r2SCAN meta-GGA predicts that L12 TaRh3 (Pm-3m) has an E_f of -0.65 eV per atom.
r²SCAN+rVV10 predicts that tetragonal Sn3Te (P4/mmm) has an E_f of -0.07 eV per atom.
r2SCAN meta-GGA predicts that BaTbSb (I4/mmm) has an E_f of -1.02 eV per atom.
r2SCAN meta-GGA predicts that monoclinic Cu3In2GaSe6 (C2) has an E_f of -0.56 eV per atom.
r2SCAN meta-GGA gives orthorhombic Ag2GeS3 (Cmc21) an E_f of -0.30 eV per atom. Experiment gives it a formation enthalpy of -198 kJ/mol (298 K, EMF).
r2SCAN meta-GGA gives monoclinic TiW4 (C2/m) an E_f of -0.06 eV per atom.
r2SCAN meta-GGA gives tetragonal Rh2TiSi (I4/mmm) an E_f of -0.95 eV per atom.
r²SCAN+rVV10 predicts that trigonal Pt7Au2 (P-31m) has an E_f of 0.04 eV per atom.